crystal	symmetry	theory	ρλ along the worst axis [×10⁻¹⁶ Ω m²]
LaMg₂Ag₂Sn₂	R3̄m, no. 166	DFT-r2SCAN	24.5
Ca₅Mg₆	C2/m, no. 12	DFT-r2SCAN	21.0